[r²SCAN] LiTaS3 (space group R3c): mean atomic volume = 19.2 Å³ per atom
[r²SCAN+rVV10] BaSn2S2 (space group P-3m1): mean atomic volume = 34.4 Å³ per atom
[r²SCAN] BaAu2Sb2 (space group P4/nmm): mean atomic volume = 26.9 Å³ per atom
[r²SCAN with spin-orbit coupling] SrThCu2Sn2 (space group P-3m1): signed inversion gap at the r2SCAN level (positive if normal, negative if inverted) = -0.01 eV
[r²SCAN+rVV10] La2SeI (space group R-3m): enthalpy of formation = -1.73 eV atom⁻¹
[r²SCAN] RhCuH2 (space group R-3m): ρ = 8.19 g/cm3, cohesive energy (E_coh) = 3.46 eV atom⁻¹, Fermi-level density of states = 0.244 per eV per atom
[r²SCAN, of the electrons alone, at long wavelengths] LiCa2CuP2 (space group Pnma): optical index n = 3.034, optical anisotropy Δn = 0.027
[r²SCAN] defect chalcopyrite zinc thiogallate: clamped-ion dielectric permittivity ε(∞) = 5.51, min ω_opt(Γ) = 110 cm^-1, maximum zone-center phonon frequency with LO-TO splitting = 395 cm^-1, average frequency of the IR-active modes = 215 cm^-1
[r²SCAN+D4] ordered W0.5Mo0.5SeS (space group P-6m2): hole effective mass in the lightest direction = 0.68 m₀, highest hole effective mass in any crystal direction = 1.30 m₀, vertical energy spacing from the valence band edge to the next band below = 1.07 eV, average in-plane hole effective mass = 0.68 m₀
[r²SCAN+rVV10] Rb2Te (space group P63/mmc): ρ = 4.00 g/cm3, energy above the convex hull of competing phases = 10 meV/atom, cohesive energy (E_coh) = 2.58 eV atom⁻¹; vs lab value: Rb2Te (phase not stated): density 3.62 g/cm³ (pycnometric)
[r²SCAN, averaged at 300 K] Tl2ZnSe2S2 (space group C2): average hole effective mass = 0.31 m₀
[r²SCAN+rVV10, from the optical spectrum] Sc2NF2 (space group P-3m1): intraband plasma frequency = 4.04 eV
[LDA] BiPdTe (space group P-3m1): enthalpy of formation = -0.30 eV atom⁻¹
[r²SCAN] RbLiHfTe3 (space group Cmcm): static k value = 43.8
[r²SCAN] KAcZr2O6 (space group Cm): total magnetic moment per atom = 0.00 μB/atom
[r²SCAN] ScHf2Ti5N8 (space group I4/mmm): spectral width of the transparent region above the lowest plasmon frequency = 0.00 eV, width of the photon-energy range with indefinite permittivity = 0.00 eV, CIELAB chroma = 60, lightness L* = 85, colour coordinate a* = -3, CIELAB b* = 60
[r²SCAN] Zr3Ge2 (space group P4/mbm): ρ = 7.14 g/cm3, energy above the convex hull of competing phases = -4 meV/atom, cohesive energy (E_coh) = 5.85 eV atom⁻¹, Fermi-level density of states = 0.76 per eV per atom
[r²SCAN+rVV10] LuIn7P8S32 (space group I-4): total magnetic moment per atom = 0.00 μB/atom
[r²SCAN] Y2CoIn8 (space group P4/mmm) (remark: the magnetic order is undecided): maximum on-site magnetic moment = 0.53 μB, magnetic polarization J = 0.00 T, absolute value of the spin polarization at E_F = 0.0 %, energy advantage of parallel spin alignment over the best alternative arrangement = -2 meV per magnetic atom
[r²SCAN] Sr2PdTiO6 (space group P-62c) (remark: without LO-TO splitting): highest optical phonon frequency at Γ = 817 cm^-1
[r²SCAN] RbK2Au3P2 (space group R-3m): total magnetic moment per atom = 0.00 μB/atom
[HSE06] VO2F (space group Cc): computed bandgap = 3.32 eV
[r²SCAN] CaMg2Pt2 (space group I4/mmm): ρ = 7.78 g/cm3, energy above the convex hull of competing phases = 44 meV/atom, cohesive energy (E_coh) = 4.22 eV atom⁻¹, Fermi-level density of states = 0.34 per eV per atom
[r²SCAN+rVV10] SrZr2N3 (space group P-3m1): second-highest principal plasma energy divided by the highest = 1